Formula; Symmetry; Theory; N(E_F) [per eV per atom]
TiMoIr6; #123; r2SCAN meta-GGA; 0.32